First-principles data

compound & symmetry & case & functional & remark & energy of substitution [eV] \\
\hline
Hf1 O8 Si2 Zr1 & I$\bar{4}$m2 & Sb-on-Si substitution ($\mathrm{Sb_{Si}}$) (site 1 of 2), substituted fraction x = 1/6 & RPBE & doubtful: it includes the strain energy of another functional's geometry & 7.67 \\
ordered Cd$_{0.75}$Hg$_{0.25}$Te & P$\bar{4}$3m & Se-on-Te substitution ($\mathrm{Se_{Te}}$), substituted fraction x = 1/16 & GGA-PBEsol & - & -0.24 \\
ordered Ge$_{0.4}$Si$_{0.6}$ & C2/m & P-on-Si substitution ($\mathrm{P_{Si}}$) (next to 4 Ge), substituted fraction x = 1/18 & PET-OMAD-S (machine-learned potential) & - & 0.42 \\
K1 La1 O6 Ta2 & Cmmm & F-on-O substitution ($\mathrm{F_{O}}$) (site 1 of 3), substituted fraction x = 1/18 & SevenNet-l3i5 (machine-learned potential) & - & 1.11 \\
W3MoSi8 & P2/m & Hf substituting for W (site 1 of 2), 1 in 6 & GGA-PBE & doubtful: it includes the strain energy of another functional's geometry & 0.15 \\
wurtzite InN & - & Ga-on-In substitution ($\mathrm{Ga_{In}}$), substituted fraction x = 1/18 & GGA-PBEsol & - & -0.92 \\
Ge1 Si1 Sn1 & P3m1 & Al-on-Ge substitution ($\mathrm{Al_{Ge}}$) (next to 3 Ge and 1 Sn), substituted fraction x = 1/8 & PET-OMat-S (machine-learned potential) & - & 0.08 \\
Cd1 Se1 Te1 Zn1 & R3m & Bi-on-Zn substitution ($\mathrm{Bi_{Zn}}$), substituted fraction x = 1/7 & r²SCAN & doubtful: it includes the strain energy of another functional's geometry & 1.82 \\